{"compound": "gas-phase reaction TiCp2Me2 + HF → TiCpMe2F + CpH", "method": "CCSD(T)//PBE0-D3(BJ)", "remark": "not checked against measurements", "molar enthalpy of reaction, Δ_rH_m, at 298 K [kJ/mol]": -21.6}
{"compound": "gas-phase reaction MoO2Br2 + SiH(NH2)3 → MoH(O)(OSi(NH2)3)Br2", "system": "second reactant: a molecular model of a hydride on nitride; surface modeled: silicon nitride", "method": "r2SCAN-D4//ωB97X-D3(BJ)", "remark": "not checked against measurements; the new group bends back onto the metal, which a surface may not allow", "H(products) − H(reactants) at 298 K [kJ/mol]": -101.8}